Calculated properties

When NaKIn2O2 in Cm is calculated with optB88-vdW, the volume per atom is 21.3 Å^3/atom.